monoclinic HfO2, Zr_Hf-Mg_Hf complex, charge -1, spin 1/2, about C1 symmetry, nucleus: Mg with 6 O at 2.02 to 2.24 Å, part of the defect, 2.17 Å from the atom with the most spin | DD-PBE0 on HSE06 geometries (remark: this charge is never the stable one; the isotropic part lacks core polarization) | ²⁵Mg Fermi contact term a_iso 1.94 MHz | axial component b of the ²⁵Mg hyperfine tensor (A_∥ = A_iso + 2b) -0.25 MHz
MgO [Fm-3m], H_i-N_O complex, charge +1, spin 1/2, about Cs symmetry, nucleus: Mg with 1 H at 1.94 Å, 5 O at 1.96 to 2.14 Å and 1 N at 2.29 Å, 2.29 Å from the atom with the most spin, mean of 2 alike | r²SCAN on HSE06 geometries (remark: the isotropic part lacks core polarization) | ²⁵Mg Fermi contact term a_iso 2.52 MHz | axial component b of the ²⁵Mg hyperfine tensor (A_∥ = A_iso + 2b) -0.55 MHz
α-Al2O3 [R-3c], Mg_Al-C_Al complex, charge +3, spin 3/2, about C1 symmetry, nucleus: Mg with 6 O at 1.94 to 2.11 Å, part of the defect, 3.57 Å from the atom with the most spin | r²SCAN on HSE06 geometries (remark: the ground state is unsure; the isotropic part lacks core polarization) | ²⁵Mg Fermi contact term a_iso -0.01 MHz | axial component b of the ²⁵Mg hyperfine tensor (A_∥ = A_iso + 2b) -0.05 MHz